First-principles data

1. Al₃O₃N in the amorphous state, reaction Al-N + H2O → Al-OH + H-N of one molecule with one Al-N bond, at one 1.78 Å bond picked as typical, with the attacked Al bonded to 2 O and 2 N, and the leaving N to 4 Al at angles of 94°, 110° and 116° to the bond, in the product: r²SCAN+rVV10 (remark: a learned potential made the glass; other bonds change too; the attacked bond doesn't fully break) distance from the attacked Al to the leaving N 1.83 Å, distance from the attacked Al to the molecule's O 1.88 Å, distance from the molecule's O to the transferred H 3.26 Å, distance from the leaving N to the transferred H 1.03 Å
2. AlN in the amorphous state, reaction Al-N + HCl → Al-Cl + H-N of one molecule with one Al-N bond, at one 1.92 Å bond picked as typical, with the attacked Al bonded to 4 N, and the leaving N to 4 Al at angles of 102°, 106° and 124° to the bond, in the product: r²SCAN+rVV10 (remark: a learned potential made the glass; other bonds change too; the molecule falls apart with no barrier) distance from the attacked Al to the leaving N 2.78 Å, distance from the attacked Al to the molecule's Cl 2.22 Å, distance from the molecule's Cl to the transferred H 2.61 Å, distance from the leaving N to the transferred H 1.01 Å